Computed values

r2SCAN gives Sr2NiAuN (P4/mmm) a reflectance dip wavelength of 410 nm and a reflectance at the dip of 30 %.
r2SCAN gives Li2MgTl (Fm-3m) a reflectance dip wavelength of 670 nm and a reflectance at the dip of 53 %.
r2SCAN predicts that Hf2ZrNiIr2Al3 (Amm2) has a reflectance dip wavelength of 600 nm and a reflectance at the dip of 50 %.
r2SCAN+rVV10 predicts that La2CoZnSb (P4/mmm) has a reflectance dip wavelength of 510 nm and a reflectance at the dip of 44 %.
r2SCAN predicts that Y3Zn2Si3 (Cmcm) has a reflectance dip wavelength of 620 nm and a reflectance at the dip of 43 %.
r2SCAN gives Sc4RhPd2 (Cmmm) a reflectance dip wavelength of 430 nm and a reflectance at the dip of 32 %.
r2SCAN+rVV10 predicts that Ge5Te6 (R-3m) has a reflectance dip wavelength of 490 nm and a reflectance at the dip of 65 %.
r2SCAN+rVV10 gives NbVCTe2 (P3m1) a reflectance dip wavelength of 520 nm and a reflectance at the dip of 42 %.
r2SCAN gives Ca2YAu3 (Cmmm) a reflectance dip wavelength of 500 nm and a reflectance at the dip of 27 %.
r2SCAN predicts that Sc4BiPTe2 (P2/m) has a reflectance dip wavelength of 550 nm and a reflectance at the dip of 33 %.
r2SCAN+rVV10 gives SrLa2MgN (P4/mmm) a reflectance dip wavelength of 480 nm and a reflectance at the dip of 45 %.
r2SCAN predicts that YAgAuSi2 (I-4m2) has a reflectance dip wavelength of 610 nm and a reflectance at the dip of 45 %.
r2SCAN gives SrPtAl4 (Cmcm) a reflectance dip wavelength of 510 nm and a reflectance at the dip of 55 %.
r2SCAN gives BaPd4F12 (Im-3m) a reflectance dip wavelength of 740 nm and a reflectance at the dip of 30 %.
r2SCAN gives Sc2CoAu (P4/mmm) a reflectance dip wavelength of 410 nm and a reflectance at the dip of 39 %.
r2SCAN gives BaMgPtGa2 (Imm2) a reflectance dip wavelength of 420 nm and a reflectance at the dip of 44 %.
r2SCAN gives PdGe2 (Cmce) a reflectance dip wavelength of 740 nm and a reflectance at the dip of 58 %.
r2SCAN gives La2Pd4AlSn (P-3m1) a reflectance dip wavelength of 520 nm and a reflectance at the dip of 33 %.
r2SCAN predicts that Ti3Rh2Zn3 (P-62m) has a reflectance dip wavelength of 740 nm and a reflectance at the dip of 56 %.
r2SCAN predicts that A-site-ordered perovskite SrCu3Ru4O12 has a reflectance dip wavelength of 440 nm and a reflectance at the dip of 24 %.
r2SCAN gives Sc2MgAu2Zn2Al (P-4m2) a reflectance dip wavelength of 460 nm and a reflectance at the dip of 43 %.
r2SCAN gives Y2CuN (Cmcm) a reflectance dip wavelength of 580 nm and a reflectance at the dip of 35 %.
r2SCAN gives Mn2MoGa (P4/mmm) a reflectance dip wavelength of 660 nm and a reflectance at the dip of 45 %.
r2SCAN+rVV10 gives Ba2YPd3Sb4 (P-4m2) a reflectance dip wavelength of 600 nm and a reflectance at the dip of 34 %.
r2SCAN predicts that Y3AgAu2Zn2In (Amm2) has a reflectance dip wavelength of 420 nm and a reflectance at the dip of 46 %.
r2SCAN gives CaMg4Rh (Pmma) a reflectance dip wavelength of 560 nm and a reflectance at the dip of 57 %.
r2SCAN predicts that Ti3AuC (Cmcm) has a reflectance dip wavelength of 400 nm and a reflectance at the dip of 41 %.
r2SCAN predicts that CaAg2Ga6 (Immm) has a reflectance dip wavelength of 470 nm and a reflectance at the dip of 58 %.
r2SCAN gives Y5ScRu6 (Immm) a reflectance dip wavelength of 420 nm and a reflectance at the dip of 34 %.
r2SCAN gives Ba3Au2Al4 (C2/m) a reflectance dip wavelength of 400 nm and a reflectance at the dip of 42 %.
r2SCAN predicts that Ca2Ag3Al (P63/mmc) has a reflectance dip wavelength of 690 nm and a reflectance at the dip of 64 %.
r2SCAN gives VNiRuAl (F-43m) a reflectance dip wavelength of 550 nm and a reflectance at the dip of 49 %.